Simulation summary

HSE06 gives PbSnSe2 (Pmmn) a calculated lowest direct band-gap energy E_dir of 0.185 eV.

HSE06 predicts that tetragonal Ge2Si3Sn (I-4m2) ([001] axis strained uniaxially by -1.2%) has a calculated lowest direct band-gap energy E_dir of 0.751 eV, a total energy per atom referenced to zero strain of 1.116 meV/atom and a uniaxial tensile stress (negative in compression) of -1.262 GPa.

N12-SX gives trigonal As2Ca2Sr (P-3m1) a calculated lowest direct band-gap energy E_dir of 2.425 eV.

r²SCAN gives trigonal As2Cd2CsNa (P-3m1) a calculated lowest direct band-gap energy E_dir of 0.400 eV.

HSE06+D3(BJ) gives 2H-S2Sn ((0001) biaxial strain, ε = -4.5%) a calculated lowest direct band-gap energy E_dir of 2.792 eV. When unstrained S2Sn (CdI2 type, P-3m1) is measured, the smallest direct gap is 2.88 eV (single crystal, forbidden direct transitions, optical absorption).

r²SCAN gives YIn2GaN4 (P3m1) (on the lattice of ScIn2GaN4) a calculated lowest direct band-gap energy E_dir of 1.219 eV.

N12-SX gives rhombohedral BeS3Te2Zn4 (R3m) a calculated lowest direct band-gap energy E_dir of 1.498 eV.

r²SCAN gives hexagonal CdS3Zn2 (P63mc) a calculated lowest direct band-gap energy E_dir of 2.040 eV.